Simulation summary

Task: estimate the r2SCAN meta-GGA result for Ag at an interstitial site in body-centered tetragonal NbO2 (I41/a).
Answer: Bader charge of the Ag atom in charge state +1 0.60 e